Calculated properties

AgNO2 (space group Imm2) by r2SCAN+rVV10 -> electric field gradient V<sub>zz</sub> at O -17.9 ×10²¹ V/m², (V<sub>xx</sub> − V<sub>yy</sub>)/V<sub>zz</sub> at the O site 0.73, magnitude of the O quadrupole coupling constant 11.1 MHz, highest-frequency O NQR line 3.06 MHz
hexagonal close-packed nickel by DFT (r2SCAN) -> electric field gradient V<sub>zz</sub> at Ni -1.18 ×10²¹ V/m², (V<sub>xx</sub> − V<sub>yy</sub>)/V<sub>zz</sub> at the Ni site 0.00, magnitude of the Ni quadrupole coupling constant 4.63 MHz, highest-frequency Ni NQR line 2.32 MHz
NbVMo6 (space group Amm2) by DFT (r2SCAN) -> electric field gradient V<sub>zz</sub> at Nb -0.60 ×10²¹ V/m², (V<sub>xx</sub> − V<sub>yy</sub>)/V<sub>zz</sub> at the Nb site 0.46, magnitude of the Nb quadrupole coupling constant 4.67 MHz, highest-frequency Nb NQR line 0.765 MHz, electric field gradient V<sub>zz</sub> at V 0.27 ×10²¹ V/m², (V<sub>xx</sub> − V<sub>yy</sub>)/V<sub>zz</sub> at the V site 0.38
LuCd<sub>3</sub> (space group #63) by DFT (r2SCAN) -> electric field gradient V<sub>zz</sub> at Lu -7.99 ×10²¹ V/m², (V<sub>xx</sub> − V<sub>yy</sub>)/V<sub>zz</sub> at the Lu site 0.47, magnitude of the Lu quadrupole coupling constant 674 MHz, highest-frequency Lu NQR line 141 MHz
Sc<sub>6</sub>Zn<sub>3</sub>Ga (space group #11) by DFT (r2SCAN) -> electric field gradient V<sub>zz</sub> at Ga 2.18 ×10²¹ V/m², (V<sub>xx</sub> − V<sub>yy</sub>)/V<sub>zz</sub> at the Ga site 0.66, magnitude of the Ga quadrupole coupling constant 9.01 MHz, highest-frequency Ga NQR line 4.81 MHz
GeV<sub>2</sub>I<sub>6</sub> (space group #12) by r2SCAN+U+rVV10 -> electric field gradient V<sub>zz</sub> at Ge 0.75 ×10²¹ V/m², (V<sub>xx</sub> − V<sub>yy</sub>)/V<sub>zz</sub> at the Ge site 0.16, magnitude of the Ge quadrupole coupling constant 3.53 MHz, highest-frequency Ge NQR line 0.588 MHz, electric field gradient V<sub>zz</sub> at V 0.31 ×10²¹ V/m², (V<sub>xx</sub> − V<sub>yy</sub>)/V<sub>zz</sub> at the V site 0.02
CaAgTi(PO4)3 (space group R3c) by DFT (r2SCAN) -> electric field gradient V<sub>zz</sub> at Ti -0.68 ×10²¹ V/m², (V<sub>xx</sub> − V<sub>yy</sub>)/V<sub>zz</sub> at the Ti site 0.00, magnitude of the Ti quadrupole coupling constant 4.09 MHz, highest-frequency Ti NQR line 0.876 MHz, electric field gradient V<sub>zz</sub> at P 1.70 ×10²¹ V/m², (V<sub>xx</sub> − V<sub>yy</sub>)/V<sub>zz</sub> at the P site 0.52
Sr2Ag3Ga5 (space group P-4m2) by DFT (r2SCAN) -> electric field gradient V<sub>zz</sub> at Sr -2.11 ×10²¹ V/m², (V<sub>xx</sub> − V<sub>yy</sub>)/V<sub>zz</sub> at the Sr site 0.99, magnitude of the Sr quadrupole coupling constant 15.5 MHz, highest-frequency Sr NQR line 2.37 MHz